crystal; symmetry; method; CBM effective mass [m_e]
ClH₂Li; Amm2, no. 38; r²SCAN+rVV10; 1.00